[SevenNet-l3i5 (machine-learned potential)] Mg3ZnGe2O8 (R-3m): shear modulus (Hill average) = 84.78 GPa, Young's modulus (Hill average) = 216.0 GPa, highest zone-centre vibration of the computed cell = 707.7 cm⁻¹, energy of mixing from Mg2GeO4 and Zn2GeO4 in the Fd-3m structure = -2.361 meV/atom, Poisson's ratio (Hill average) = 0.274, longitudinal speed of sound in a polycrystal = 7.650 km/s
[PET-MAD-S 1.6 (machine-learned potential)] Nb6WAl (Pm-3): shear modulus (Hill average) = 42.15 GPa, Young's modulus (Hill average) = 115.4 GPa, elastic constant C11 = 191.9 GPa, elastic constant C12 = 123.9 GPa, elastic constant C44 = 48.68 GPa, Poisson's ratio (Hill average) = 0.369
[PET-OMat-S (machine-learned potential)] Tl4Bi (P-3m1): shear modulus (Hill average) = 3.10 GPa, Young's modulus (Hill average) = 8.99 GPa, elastic constant C11 = 32.91 GPa, elastic constant C12 = 30.54 GPa, elastic constant C13 = 24.45 GPa, elastic constant C33 = 43.07 GPa
[DFT (LDA)] MgTlSbCl6 (P312) (remark: doubtful: it relaxed to a cell whose proportions differ from the given one's by over 8%): shear modulus (Hill average) = 6.32 GPa, Young's modulus (Hill average) = 17.38 GPa, elastic constant C11 = 44.32 GPa, elastic constant C12 = 31.99 GPa, elastic constant C13 = 18.20 GPa, elastic constant C33 = 18.78 GPa
[DFT-PBEsol] Sr2CaBN3 (P4/mmm): shear modulus (Hill average) = 26.23 GPa, Young's modulus (Hill average) = 70.58 GPa, elastic constant C11 = 150.9 GPa, elastic constant C12 = 40.03 GPa, elastic constant C13 = 50.53 GPa
[DFT-PBEsol] Rb2PdF3Br (Amm2): shear modulus (Hill average) = 9.38 GPa, Young's modulus (Hill average) = 24.04 GPa, Poisson's ratio (Hill average) = 0.282, longitudinal speed of sound in a polycrystal = 2.654 km/s, transverse speed of sound in a polycrystal = 1.463 km/s
[PET-OMat-S (machine-learned potential)] Y4RuZn3 (P4/mmm): shear modulus (Hill average) = 34.42 GPa, Young's modulus (Hill average) = 88.05 GPa, elastic constant C11 = 119.8 GPa, elastic constant C12 = 45.06 GPa, elastic constant C13 = 44.43 GPa, elastic constant C33 = 94.54 GPa
[PET-MAD-S 1.6 (machine-learned potential)] K2ZrWO6 (Fm-3m): shear modulus (Hill average) = 101.5 GPa, Young's modulus (Hill average) = 252.7 GPa, elastic constant C11 = 348.5 GPa, elastic constant C12 = 72.87 GPa, elastic constant C44 = 82.59 GPa, Poisson's ratio (Hill average) = 0.244
[PET-OMAD-S (machine-learned potential)] Na2CdS2 (P3m1): shear modulus (Hill average) = 15.94 GPa, Young's modulus (Hill average) = 41.19 GPa, elastic constant C11 = 68.00 GPa, elastic constant C12 = 34.83 GPa, elastic constant C13 = 19.55 GPa, elastic constant C33 = 36.08 GPa
[PET-OMat-S+D3(BJ) (machine-learned potential)] Li2HfCl6 (R-3): shear modulus (Hill average) = 12.48 GPa, Young's modulus (Hill average) = 30.75 GPa, elastic constant C11 = 52.13 GPa, elastic constant C12 = 14.22 GPa, elastic constant C13 = 5.15 GPa, elastic constant C33 = 28.67 GPa
[PET-OMat-S (machine-learned potential)] Sr2NiAuN (P4/mmm): shear modulus (Hill average) = 29.81 GPa, Young's modulus (Hill average) = 77.58 GPa, elastic constant C11 = 113.0 GPa, elastic constant C12 = 27.30 GPa, elastic constant C13 = 30.51 GPa, elastic constant C33 = 203.8 GPa
[DFT-PBEsol] Mo4ZnSiC2 (P-6m2): shear modulus (Hill average) = 113.7 GPa, Young's modulus (Hill average) = 290.5 GPa, elastic constant C11 = 351.2 GPa, elastic constant C12 = 112.2 GPa, elastic constant C13 = 177.9 GPa, elastic constant C33 = 321.9 GPa
[PET-OMat-S (machine-learned potential)] ZrSi2C3 (Imm2): shear modulus (Hill average) = 76.05 GPa, Young's modulus (Hill average) = 199.5 GPa, Poisson's ratio (Hill average) = 0.311, longitudinal speed of sound in a polycrystal = 8.198 km/s, transverse speed of sound in a polycrystal = 4.290 km/s, elastic Debye temperature = 619.2 K
[PET-OMAD-S (machine-learned potential)] Zn3AsBr2Cl (Pm): shear modulus (Hill average) = 12.36 GPa, Young's modulus (Hill average) = 31.30 GPa, highest zone-centre vibration of the computed cell = 301.8 cm⁻¹, energy of mixing from Zn3AsCl3 and Zn3AsBr3 in the Pm structure = -4.438 meV/atom, Poisson's ratio (Hill average) = 0.267, longitudinal speed of sound in a polycrystal = 3.066 km/s
[DFT-PBEsol] HgMgZn2SeTe3 (Pm): shear modulus (Hill average) = 17.42 GPa, Young's modulus (Hill average) = 46.25 GPa, highest zone-centre vibration of the computed cell = 284.5 cm⁻¹, energy of mixing from HgZn3SeTe3 and HgMg3SeTe3 in the Amm2 structure = 16.53 meV/atom, Poisson's ratio (Hill average) = 0.328, longitudinal speed of sound in a polycrystal = 3.419 km/s
[DFT-PBEsol] ordered K0.75Rb0.25F (Cmmm): shear modulus (Hill average) = 16.95 GPa, Young's modulus (Hill average) = 43.18 GPa, Poisson's ratio (Hill average) = 0.274, longitudinal speed of sound in a polycrystal = 4.288 km/s, transverse speed of sound in a polycrystal = 2.392 km/s